Calculated properties

4H-silicon carbide (space group #186), Si on the C site neighboring Al incorporated on the Si sublattice (SiC–AlSi), 4H polytype, charge +1, on the Si site with 4 C at 1.88 to 1.89 Å and the C site with 4 Si at 1.89 Å, atom: Si with 3 Si at 2.19 to 2.20 Å and 1 Al at 2.47 Å, part of the defect by r2SCAN meta-GGA → ground-state q_Bader(Si) -1.21 e